DFT results

- bare (111)-oriented rhodium surface, ordered monolayer of the phosphonic acid C12H27O3P (R-PO(OH)2 → RPO3H* + ½ H2, R = dodecyl), surface density 3.22 molecules per nm², 1 in each cell: rev-vdW-DF2 (remark: this kind of calculation missed its lab check; such tilts were far too large) chain tilt angle from the surface normal 53 deg
- InSb (F-43m), substitutional Tl on the In site at the (111) intrinsic stacking fault, charge q = 0, vs. the same site in the bulk crystal: r2SCAN (VASP) (remark: not checked against measurements) relative energy of the site with local hexagonal stacking 0.5 Å from the fault midplane on the cation-face side 0.001 eV, site energy at 3.3 Å from the fault center toward the anion face (hexagonal stacking) -0.004 eV, E_site at d = 4.3 Å from the fault center (cation-face side, cubic layer) 0.003 eV, relative energy of the site in a cubic-stacked layer 7.1 Å from the fault centre towards the anion-terminated face -0.004 eV
- gas-phase reaction ZrCl3(NEt2) → ZrCl3(NHEt) + C2H4: r2SCAN-D4//PBE0-D3(BJ) (remark: not checked against measurements) enthalpy of reaction at 298 K 88.7 kJ mol⁻¹
- amorphous In-Ga-Zn oxide (In:Ga:Zn = 5:1:3), O atom (bonded to 1 Ga and 2 Zn; 2.45 Å from the defect) at interstitial H (charge +1; as a hydroxyl; nearest metals Zn at 2.6 Å, In at 2.8 Å, Zn at 2.8 Å, In at 2.9 Å and Ga at 3.0 Å): r2SCAN (remark: such values missed their lab check; a learned potential made the glass; includes a lasting rearrangement of the glass) ¹⁷O quadrupole coupling C_Q (eQV_zz/h) 4.55 MHz, EFG asymmetry parameter η 0.37
- isolated neutral Al–Zn atom pair, in the lowest electronic state located: scalar-relativistic r2SCAN splitting between the two lowest-energy electron configurations found (R = 0.45 Å) 0.25 eV, splitting between the two lowest-energy electron configurations found (R = 0.7 Å) 0.23 eV, splitting between the two lowest-energy electron configurations found (R = 0.8 Å) 0.68 eV, splitting between the two lowest-energy electron configurations found (R = 1.2 Å) 0.98 eV, splitting between the two lowest-energy electron configurations found (R = 1.3 Å) 0.71 eV, splitting between the two lowest-energy electron configurations found (R = 1.4 Å) 0.46 eV
- bare β-Si3N4(0001), etch step HCl(g) → Cl (on 1 Si) + H (on 1 N) (HCl splitting its H-Cl bond, starting over Si and N), 1.50 nm² cell: HSE06-D3(BJ)//r2SCAN+rVV10 (remark: the surface is metastable, as it has a lower form) theoretical band gap of the thin slab before the reaction step, including surface states 3.77 eV, highest occupied orbital energy of the initial slab on the absolute vacuum scale -6.76 eV, position of the slab's lowest empty level prior to reaction, with the vacuum level set to zero -2.99 eV, theoretical band gap of the thin slab with adsorbed products, including surface states 3.69 eV
- the second transition state in the aqueous cleavage of the Si-O bond of Si(CH3)(OH)2-OSiH3 (a cluster model of a low-k organosilicate) by H3PO4, 3 further explicit waters, etchant at 1 mol/L, associative path; at this point: Si-O breaks and H transfer: B3LYP-D4/C-PCM distance between the central Si and the leaving O 1.944 Å, absolute value of the imaginary frequency 440 cm^-1
- wurtzite GaN, W interstitial, ground-state configuration in each charge state: DD-r2SCAN (remark: not checked against measurements) lowest principal value of the elastic dipole tensor for q = +4, EF = E_VBM (positive = expansive) 17.7 eV, median eigenvalue of Pij for q = +4 and EF = Ev (positive = lattice expansion) 33.7 eV, P_max(q = +4, EF = E_VBM), largest eigenvalue of the elastic dipole tensor (positive = expansion) 35.2 eV
- AlN(0001), with NH2 on three in four of the top Al atoms and NH3 on the rest, MoOF4 adsorbed, 1.00 nm² cell, gas at 10 Pa: transition-state theory on HSE06-D3(BJ)//r2SCAN+rVV10 (remark: not checked against measurements; includes a surface proton's move; the polar slab has an unscreened field) log10 of the equilibrium site occupancy (fraction of sites) by the intact molecule at 250 °C, neglecting reactions -4.0
- the transition state of the gas-phase ligand exchange TaCl5 + Si2H6 → TaHCl4 + SiH3SiH2Cl, singlet path: ωB97X-D3(BJ) bond-breaking Ta···Cl distance 2.56 Å, breaking-bond Ta-Cl MBO 0.51, bond-breaking Si···H distance 1.79 Å, breaking-bond Si-H MBO 0.32, bond-forming Ta···H distance 1.81 Å, forming-bond Ta-H Mayer BO 0.58
- amorphous Ga-Zn oxide (Ga:Zn = 5:1), Ga atom (neighbours O at 1.89, 1.89, 1.91 and 1.93 Å; nearest metal Ga at 3.03 Å; 4.75 Å from the defect) at an O vacancy (charge +1; the missing O was bonded to 2 Ga and 1 Zn; nearest metals Ga at 1.7 Å, Ga at 2.5 Å, Zn at 2.8 Å, Ga at 3.4 Å and Ga at 3.6 Å): LAK on r2SCAN geometries (remark: not checked against measurements; a learned potential made the glass; it may ionize in a larger cell; the isotropic part lacks core polarization; this form is never the stable one in HSE06) isotropic ⁶⁹Ga hyperfine interaction A_iso 687 MHz, ⁶⁹Ga principal hyperfine coupling (smallest in magnitude) 659 MHz, ⁶⁹Ga hyperfine tensor eigenvalue of second-largest magnitude 662 MHz, principal value of A(⁶⁹Ga) with the largest magnitude 741 MHz
- the gas-phase dissociative electron attachment e⁻ + Mg(OH)(OiPr) → Mg(OH)⁻ + OiPr: PBE0-D3(BJ)//ωB97X-D3(BJ) (remark: not checked against measurements) thermochemical threshold Eth(0 K) 2.72 eV
- transition state for the oxidative addition reaction Pt(CH2CHCH2)2 + NH3 → PtH(CH2CHCH2)2(NH2) in the gas phase, singlet PES: ωB97X-D3(BJ) absolute value of the imaginary frequency 697 cm^-1, Hirshfeld partial charge summed over the first reactant's atoms 0.11 e
- the aqueous equilibrium [Sb(OH)3] + C5H8O2 ⇌ [Sb(C5H7O2)(OH)2] + H2O, ligand, in any protonation state: acetylacetonate: ωB97M-V/SMD//B3LYP-D4 with 12 explicit outer waters plus a DLPNO-CCSD(T) correction found without them (remark: not checked against measurements, and ωB97M-V/SMD's mean absolute error on binding constants is 1.8 log units) log10(Keq) at T = 25 °C -3.6
- cyclo[CH2CH2CH2CH2CHCH]* to cyclo[CH2CH2CH2CHCHCH]* + H* over Ru/Si-terminated CsCl-type RuSi(110): RPBE//rev-vdW-DF2 (remark: not checked against measurements) reaction energy at infinite separation of the adsorbed species 0.55 eV
- perovskite KNbO3, (001) film at -1% biaxial strain, space group Cm, pseudocubic axes a ≤ b: PBEsol (remark: not checked against measurements; functionals give different space groups; the cell is polar, so this may be a frozen ferroelectric's response) ionic polarization calculated from formal charges 25.4 μC/cm²